Computed values

Crystal  Symmetry  Case  Theory  Work function [eV]
La2PtGa  P21/m  (010) surface, 10.8 Å film  PBEsol  3.2
WNiSi  Pnma, orthorhombic  (001) surface, 3.5 Å film  r2SCAN+rVV10  4.3
O3-cobalt dioxide  -  free-standing 2D crystal, 4 layers  rVV10  7.8
Ba3CaMg  Cmcm  (001) surface, 12.5 Å film  r2SCAN  2.4